| Crystal | Case | Functional | Remark | E(In at site) − E(In at mid-film), negative if favorable [eV per In] |
|---|---|---|---|---|
| a free-standing (101) film of 6 cation layers cut from tetragonal (P42/nmc) HfO2 | indexed on a 3.6 × 3.6 × 5.2 Å cell, bare, doped with 2 In for Hf and 1 O vacancy per 45 Å² cell, dopants in the outermost cation layer | one-shot HSE06 on r2SCAN+rVV10 orbitals and geometries | the same calculation in r2SCAN+rVV10 missed its lab check; includes the doped film's leaving its phase; the doped film is only metastable with the dopants in the middle; includes a rearrangement of a face with the dopants in the middle | -1.137 |
| a free-standing (0001) film of 7 cation layers cut from wurtzite (P63mc) GaN | 2×2 cell, with 3 × (OH⁻ added on the positive face and H⁺ added on the negative face), doped with 1 In for Ga per 35 Å² cell, dopants in the outermost cation layer at the polarization's positive face | PBEsol on r2SCAN+rVV10 geometries | the same calculation in r2SCAN+rVV10 missed its lab check | -1.225 |